DFT results

Q: What does PBEsol give for a Ta atom occupying an In lattice site (Ta_In) in beta-W-type Nb3In (1 in 8)?
A: The density of states within about 0.4 eV of the Fermi level is 1.165 states/eV per atom.

Q: What does r2SCAN give for the (010) surface of CaH2F4 [No. 70] (7.5 Å film)?
A: The surface energy is 0.50 J/m2.

Q: What does rVV10 give for an atomically thin sheet of V3S2 [No. 139] (2 layers)?
A: The cleavage energy is 0.57 J/m2.

Q: What does r2SCAN give for a sheet of KOsOCl4 [C2/m] (2 layers)?
A: The work function is 6.97 eV.

Task: estimate the r2SCAN result for Y5ScP2As3Sb [No. 8].
Answer: density 5.110 g/cm³, mean distance to the nearest neighbour 2.818 Å, lattice constant a 17.84 Å, lattice constant b 4.090 Å, lattice constant c 8.216 Å and β of the conventional cell 103.2 °

Q: What does r2SCAN give for the (101) surface of V5S4 [No. 87] (8.8 Å film)?
A: The surface energy is 1.65 J/m2.

Task: estimate the SG4 result for a Lu atom occupying a Ti lattice site (Lu_Ti) in gamma-TiAl (1 in 16).
Answer: density of states within about 0.4 eV of the Fermi level 0.910 states/eV per atom

Task: estimate the r2SCAN+SOC result for GaBAsSb [No. 25].
Answer: density of states within about 0.4 eV of the Fermi level 0.053 states/eV per atom

Task: estimate the HSE06 result for a slab cut parallel to the (10-10) plane of Zr6CuAs2 (about 13 Å thick (on the ordered crystal's own axes), with Nb for the outermost Zr).
Answer: density of states within about 0.2 eV of the Fermi level 0.498 states/eV per atom, spin polarisation near the Fermi level 2.35 % and largest spin moment on one atom 1.126 μB

Q: What does PBEsol give for Ni7Ru [P-6m2]?
A: The volume is 10.8 Å³/atom.

Q: What does r2SCAN give for the (110) surface of rock-salt SnAs [Fm-3m] (12.1 Å film)?
A: The mean distance to the nearest neighbour is 2.753 Å, the distance between the film's outermost nuclei is 10.15 Å and the shortest distance between two atoms is 2.731 Å.

Task: estimate the PBEsol result for the (101) surface of YV2Al4 [No. 139] (8.2 Å film).
Answer: work function 4.54 eV